First-principles data

the reaction 3 RhCl(PF3)2(g) + 11/6 Si3H8(g) → Rh3Si4(s) + 6 PF3(g) + 3/2 SiCl2(g) + 22/3 H2(g) by ωB97M(2) with measured sublimation enthalpies and rev-vdW-DF2's formation energy of the solid (remark: the same calculation in ωB97M-V missed its lab check) -> Δ_rH(298 K) -6.93 eV
the reaction CH3C(CH)C(CH2)(CH3)O* + O* → CH3C(C)C(CH2)(CH3)O* + OH* on Ru(0001) by r²SCAN+rVV10//rev-vdW-DF2 (remark: not checked against measurements) -> reaction energy with each species adsorbed separately 0.21 eV
single rhenium adatom on suspended monolayer PtSe2 (1T polytype) without defects, adatom at its binding site by r²SCAN+rVV10 -> net atomic charge of Re from Bader analysis 0.93 e, local magnetic moment on the Re atom from Hirshfeld partitioning 1.03 Bohr magnetons, total spin moment M_tot 1 Bohr magnetons, distance of closest approach between Re and Se atoms 2.38 Å, distance of closest approach between Re and Pt atoms 2.60 Å
monoclinic ordered Ga0.125Al0.875N (Cm, #8), Ta interstitial defect, alloy with ordered site occupancies by DFT-HSE06 (remark: a lower state may be missing; spin-orbit coupling matters here, and is left out; less sure for a partly filled d or f shell; an unsure finite-size correction; a charge may not be stable; the host's gap may be too narrow; the guest may have taken a host atom's site; this method missed its lab check) -> transition level ε(5+/4+) measured from the VBM 1.38 eV, transition level ε(5+/4+) measured down from the CBM 3.85 eV